When WCo4Ni15 in P4/mmm is calculated with r²SCAN, the enthalpy of formation is 0.0 eV atom⁻¹. When TlCoCl3 in Pbca is calculated with r2SCAN+U, the enthalpy of formation is -1.1 eV atom⁻¹. When the niobium telluride NbTe$_{5}$ in Cmcm, no. 63 is calculated with r2SCAN+rVV10, the enthalpy of formation is -0.3 eV atom⁻¹. When Bi2 P1 Sc4 Se1 in P2/m, no. 10 is calculated with r²SCAN, the enthalpy of formation is -1.3 eV atom⁻¹. We ran r²SCAN on the actinium aluminum silicide Ac$_{3}$Al$_{4}$Si$_{6}$ in P$\bar{3}$m1, no. 164 and found that its enthalpy of formation is -0.5 eV atom⁻¹. When Ce3Ti2N6 in I4/mmm is calculated with r²SCAN, the enthalpy of formation is -1.8 eV atom⁻¹. We ran r²SCAN on the samarium manganese germanide SmMn$_{6}$Ge$_{6}$ in P6/mmm, no. 191 and found that its enthalpy of formation is -0.3 eV atom⁻¹. We ran r2SCAN+rVV10 on the cesium cobalt americium sulfide CsCoAmS$_{3}$ in Cmcm, no. 63 and found that its enthalpy of formation is -1.4 eV atom⁻¹. When the sodium manganese neptunium selenide Na$_{4}$MnNp$_{3}$Se$_{8}$ in R$\bar{3}$m, no. 166 is calculated with r2SCAN+rVV10, the enthalpy of formation is -1.6 eV atom⁻¹. When the lithium neptunium plutonium selenide Li$_{3}$NpPu$_{2}$Se$_{6}$ in C2/m, no. 12 is calculated with r²SCAN, the enthalpy of formation is -1.7 eV atom⁻¹. We ran r2SCAN+rVV10 on KNaPbS2 in C2/m and found that its enthalpy of formation is -1.0 eV atom⁻¹. When the cadmium cobalt oxide Cd$_{2}$CoO$_{4}$ in P2$_{1}$/c, no. 14 is calculated with r2SCAN+U, the enthalpy of formation is -1.1 eV atom⁻¹. We ran r2SCAN+U+rVV10 on Tl2BaMnBr6 in P21/c and found that its enthalpy of formation is -1.5 eV atom⁻¹. When the gadolinium nickel carbide Gd$_{4}$Ni$_{13}$C$_{4}$ in Cmmm, no. 65 is calculated with r²SCAN, the enthalpy of formation is -0.3 eV atom⁻¹. When Br1 Cl3 K2 Pd1 in Amm2, no. 38 is calculated with r2SCAN+rVV10, the enthalpy of formation is -1.6 eV atom⁻¹. We ran r²SCAN on the strontium platinum silicide Sr$_{2}$PtSi$_{2}$ in C2/m, no. 12 and found that its enthalpy of formation is -0.7 eV atom⁻¹.